First-principles data

According to r2SCAN with HSE06 band edges, the GaN(10-10)/Au5Sn interface (remark: this method failed its lab check) has a barrier height ΦBn of 1.05 eV and a barrier height ΦBp of 2.11 eV. According to r2SCAN+rVV10 with HSE06 band edges, CuBS2(103) [I-42d] on a Mg2SiO4(100) [Pnma] substrate has a valence-band offset (CuBS2 minus Mg2SiO4) of 2.17 eV and a conduction-band offset (CuBS2 minus Mg2SiO4) of -1.88 eV. At the r2SCAN+rVV10 with HSE06 band edges level, Ta2Se3(10-1) [P2_1/m] deposited on Mg2GeO4(110) [Fd-3m] (remark: this method failed a lab check: a barrier's change between two metals on one substrate) shows a barrier height ΦBn of 1.12 eV and a barrier height ΦBp of 4.13 eV. At the r2SCAN+rVV10 with HSE06 band edges level, P4/nmm LaCuOSe(102) on Pbca ZnSb(010) shows a valence-band offset (LaCuOSe minus ZnSb) of -0.68 eV. According to r2SCAN+rVV10, YAg(100) [Pm-3m]/PdS2(001) [Pbca] has a minimum interfacial distance of 2.56 Å. According to HSE06 with spin–orbit coupling, the In0.0625Al0.5625Ga0.375N/AlxGa1−xN (x = 0.875) heterojunction, pseudomorphic on GaN(0001) has a conduction-band offset (Al0.875Ga0.125N minus In0.0625Al0.5625Ga0.375N) of 0.660 eV, a calculated band gap of In0.0625Al0.5625Ga0.375N of 3.946 eV and a calculated band gap of Al0.875Ga0.125N of 4.799 eV. According to r2SCAN+rVV10, GaSe(0001) [P-6m2]/Si(111) [Fd-3m] has a minimum interfacial distance of 3.39 Å. At the r2SCAN+rVV10 with HSE06 band edges level, Mg2Ge(111) [Fm-3m] on a Pr2O3(0001) [P-3m1] substrate (remark: 4f levels left out) shows a valence-band offset (Mg2Ge minus Pr2O3) of 3.51 eV and a conduction-band offset (Mg2Ge minus Pr2O3) of -1.27 eV. According to r2SCAN+rVV10 with HSE06 band edges, P6/mmm YSi2(10-10) on I4/mmm Cs2HgO2(001) (remark: this method failed a lab check: a barrier's change between two metals on one substrate) has a barrier height ΦBn of 2.64 eV and a barrier height ΦBp of 0.77 eV. According to r2SCAN+rVV10 with dielectric-dependent hybrid r2SCAN band edges, InGaAs2(112) [P-4m2] [zincblende (110)] on an AlInAs2(112) [P-4m2] [zincblende (110)] substrate, coincidence cell 2 (remark: not checked against measurements) has a valence-band offset (InGaAs2 minus AlInAs2) of 0.33 eV and a conduction-band offset (InGaAs2 minus AlInAs2) of -0.67 eV. According to r2SCAN+rVV10, AgInSe2(110) [I-42d]/CdSnAs2(110) [I-42d] has a work of separation per unit interface area of 1.13 J m⁻², a minimum distance across the interface of 2.54 Å and an interfacial dipole shift of 0.29 eV. According to r2SCAN+rVV10, C2 Ni5Ge3(001) on Cm ScAl3N4(010) [wurtzite (11-20)] has a minimum interfacial distance of 1.92 Å and an interface dipole potential step ΔV of 1.10 eV.